Simulation summary

formula  space group  method  remark  result  experiment
K2NaO(NO2)  I4cm  r2SCAN  -  energy offset between the first and second valence bands 0.00 eV  -
BaPtIn5 intermetallic  P4/mmm  r2SCAN  -  Ba 5d PDOS at E_F (states/eV/Ba atom) 0.38; Pt 5d PDOS at E_F (states/eV/Pt atom) 0.18; In 5s PDOS at E_F (states/eV/In atom) 0.068; In 5p PDOS at E_F (states/eV/In atom) 0.29  -
strontium scandium platinum germanide Sr2ScPt4Ge3  P-4m2  r2SCAN  -  Pt–Ge nearest-neighbor distance 2.50 Å; Sc–Pt nearest-neighbor distance 2.67 Å; Sr–Ge nearest-neighbor distance 3.31 Å  -
Sc4CoRh2Au intermetallic  R-3m  r2SCAN  -  V/N 17.1 A^3/atom  -
NiAl14 intermetallic  P42/mnm  r2SCAN  -  minimum Al–Al interatomic distance 2.52 Å; Ni–Al nearest-neighbor distance 2.54 Å  -
Pt12CuIn3 intermetallic  P4/mmm  r2SCAN  -  real part of the dielectric function at 633 nm -8.3; imaginary part of the dielectric function at 633 nm 32  -
columbite CoNb2O6  -  r²SCAN+U  -  modulus of elasticity in shear 70.6 GPa; elastic modulus 185 GPa; Poisson ratio (ν) 0.31; ρ 5.52 g/cm3; bulk modulus 161 GPa; A_U 0.17  density 5.56 g/cm³
Sc2MgPt9  P4/mmm  r2SCAN  metallic, and in good metals electrons carry most of the heat  B/G 2.30; longitudinal elastic wave velocity (v_l) 4.51 km s⁻¹; speed of sound (transverse waves) 2.36 km s⁻¹; mean sound velocity v_m 2.64 km s⁻¹; θ_D 315 K; minimum lattice thermal conductivity κ_min 0.82 W m-1 K-1  -
CaYPt4Si4  P4mm  r2SCAN  -  N(E_F) 0.41 per eV per atom  -
Cs2Rb2V2O7  C2/m  r²SCAN shifted to the HSE06 gap  -  energy at which direct absorption first reaches 1 per micrometre 5.24 eV; calculated absorption threshold measured from the band-gap energy 0.12 eV; energy at which direct absorption first reaches 10 per micrometre 5.29 eV; direct absorption coefficient at 589 nm 0.00 per μm; ideal solar cell efficiency η (thickness L = 0.5 μm, direct absorption) 0.0 %  -
Sc3BO6  Cmc21  r²SCAN shifted to the HSE06 gap  -  n_∞ 1.97; high-frequency dielectric constant 3.90; refractive index n (λ = 589 nm) 2.01; birefringence in the long-wavelength limit 0.038; birefringence value (Δn) at λ = 589 nm 0.041; reciprocal dispersive power 44  -
HfVRh6  P4/mmm  r2SCAN  -  Im ε_inter at ħω = 3 eV 20; Im ε_inter at ħω = 5 eV 9.7  -
C13H11N3O2  P-1  r²SCAN+rVV10  -  hole effective mass at 3 degrees from the direction perpendicular to the bc plane 2.9 m₀; m_h* (10° from c*) 4.5 m₀; hole effective mass along b 20 m₀  -
cesium iron molybdenum oxide CsFeMo2O8  P-3m1  r²SCAN+U  -  electron density-of-states effective mass 6.3 m₀; N_c at 300 K 4e+20 cm⁻³; energy difference from the first conduction band to the next with the same spin 0.09 eV; hole mass 6.2 m₀; hole density-of-states effective mass 8.8 m₀; effective density of states at the valence band edge at 300 K 6.6e+20 cm⁻³  -
ordered Mn5Ge1.5Si1.5  P-62m  r2SCAN  -  minimum Mn–Mn interatomic distance 2.41 Å; Mn–Si nearest-neighbor distance 2.45 Å; Mn–Ge nearest-neighbor distance 2.46 Å  -
ScMgPt intermetallic  Cmcm  r2SCAN  -  elastic constant C44 39.4 GPa; elastic constant C55 60.0 GPa; elastic constant C66 44.2 GPa  -
Fr2NbAtBr5  I4mm  r²SCAN+rVV10  -  CBM effective mass 2.20 m₀  -
CoCrO4H2  P-3m1  r²SCAN+U  -  E_form -1.54 eV/atom  -
Y2CH2  P-3m1  r2SCAN  -  magnitude of C_Q(H) 0.0038 MHz; highest-frequency H NQR line 0.0028 MHz  -
Nb2FeRu5B2  P4/mbm  r2SCAN  -  N(E_F) 0.43 per eV per atom  -
Ba6SeS5  C2/m  r²SCAN+rVV10  -  bulk modulus B_0 46 GPa  -
BaHgSnS4  Ama2  r²SCAN+rVV10 shifted to the HSE06 gap  -  n_∞ 2.34; high-frequency dielectric constant 5.48; refractive index n (λ = 589 nm) 2.48; birefringence in the long-wavelength limit 0.187; birefringence value (Δn) at λ = 589 nm 0.214; reciprocal dispersive power 12  -
strontium lanthanum tin oxide SrLa2SnO  P4/mmm  r²SCAN+rVV10  -  product of resistivity and electron mean free path along the least favourable axis 15.5 ×10⁻¹⁶ Ω m²  -
Zr2Fe  C2/m  r2SCAN  -  4d orbital population per Zr atom (occupied states) 3.1; occupied Zr 4d band center relative to the Fermi level -1.67 eV; 3d orbital population per Fe atom (occupied states) 6.9; occupied Fe 3d band center relative to the Fermi level -1.96 eV  -
cesium cobalt platinum selenide Cs2Co2PtSe4  Fmmm  r²SCAN+rVV10  -  principal EFG component V_zz at the Cs site -5.18 ×10²¹ V/m²; Cs-site field-gradient asymmetry parameter 0.49; magnitude of C_Q(Cs) 0.430 MHz; highest-frequency Cs NQR line 0.090 MHz; principal EFG component V_zz at the Co site 11.2 ×10²¹ V/m²; Co-site field-gradient asymmetry parameter 0.38  -
barium bismuth aluminum selenide BaBiAlSe4  P21/m  r²SCAN+rVV10 shifted to the HSE06 gap  -  calculated absorption threshold measured from the band-gap energy 0.34 eV; energy at which direct absorption first reaches 10 per micrometre 2.58 eV; direct absorption coefficient at 589 nm 0.00 per μm; ideal solar cell efficiency η (thickness L = 0.5 μm, direct absorption) 12.6 %  -
Pd3Cu4Au2 intermetallic  C2/m  r2SCAN  -  average interband contribution to Im(ε) in the 800–2500 nm range 32  -
strontium zinc gallium silicide Sr2Zn4Ga3Si  P-4m2  r2SCAN  -  wavelength at the reflectance minimum 600 nm; reflectance at the dip 47 %  -
NaInAs  C2/m  r²SCAN+rVV10 shifted to the HSE06 gap  -  refractive index at 589 nm at 15° to the c axis 3.56; refractive index n_b at 589 nm 3.79; refractive index for 589 nm light polarised at an angle of 27° to the a-axis 4.09  -
lanthanum silver silicide LaAg2Si2  P4/nmm  r2SCAN  -  average interband contribution to Im(ε) in the 800–2500 nm range 30  -
barium aluminum germanide BaAl3Ge  I4mm  r2SCAN  -  N(E_F) 0.42 per eV per atom  -
NaPO2F2  P-1  r2SCAN  -  E_form -2.66 eV/atom  -